{"compound": "tetramethylethylenediamine adsorbed on bare Cu(111)", "system": "undissociated, 0.67 molecules/nm²", "method": "r²SCAN+rVV10", "shortest N(adsorbate)-Cu(surface) bond length [Å]": 2.27, "largest-magnitude change in C-N bond length on adsorption (signed) [Å]": 0.026}